DFT results

1. Zr5RuSb2 (I4/mcm), (310) surface: DFT (r2SCAN) surface energy per unit area 1.35 J/m²
2. MAX-phase niobium gallium carbide, (10-11) surface: DFT (r2SCAN) surface energy per unit area 2.25 J/m²
3. AlInMgO4 (Cmcm, No. 63), (110) surface: DFT (r2SCAN) surface energy per unit area 1.29 J/m²
4. Bi2Pd2Sr (P2_1/m, No. 11), (11-2) surface: r2SCAN+rVV10 surface energy per unit area 0.84 J/m²
5. MgBiSe2I (C2/m, No. 12), (101) surface: DFT (r2SCAN) surface energy per unit area 0.19 J/m²
6. YVO4 (yttrium vanadate) (Cmcm, No. 63), (112) surface: DFT (r2SCAN) surface energy per unit area 0.75 J/m²
7. LaCu (Pnma), (102) surface: DFT (r2SCAN) (remark: perhaps lowered by a distortion) surface energy per unit area 0.95 J/m²
8. Ga16Rh7Zr6 (Fm-3m, No. 225), (211) surface: DFT (r2SCAN) surface energy per unit area 1.61 J/m²
9. BiNa2Cs2 (R-3m, No. 166), (01-18) surface: r2SCAN+rVV10 surface energy per unit area 0.19 J/m²
10. Al2PdZr (Cmcm, No. 63), (130) surface: DFT (r2SCAN) surface energy per unit area 1.72 J/m²
11. SnPd2Te (P-6m2, No. 187), (11-22) surface: r2SCAN+rVV10 surface energy per unit area 1.00 J/m²
12. ThNb2N4 (Cmcm), (130) surface: DFT (r2SCAN) surface energy per unit area 1.22 J/m²